Computed values

Formula, Space group, Theory, Second-order elastic constant C44 [GPa], Hill-averaged Poisson ratio, Polycrystalline longitudinal sound velocity [km s⁻¹], Transverse sound velocity vt of the polycrystalline aggregate [km s⁻¹], Elastic Debye temperature θD [K]
Cu₃CdZn₂S₆, P3m1, MACE-MPA-0 (machine-learned potential), 15.95, 0.354, 4.689, 2.229, 274.8
CaY2InS, P4/mmm, SevenNet-0 (machine-learned potential), 10.53, 0.357, 4.825, 2.277, 249.6